Calculated properties

Calculations on polar orthorhombic (Pca21) HfO2 with La on 6.25% of the cation sites and compensating vacancies on 1.56% of the O sites ((001) film at -3% biaxial strain, one quasi-random Hf30La2O63 cell, uniform polarization reversal through the tetragonal structure) with DFT-LDA (remark: the same calculation in r2SCAN+rVV10 missed its lab check; the tetragonal structure is distorted; real films switch at far lower fields) yield a theoretical intrinsic coercivity from the steepest slope of the polarization-reversal path, forward of 22.6 MV/cm and an E<sub>c</sub> (intrinsic, max. path slope, backward) of 14.8 MV/cm.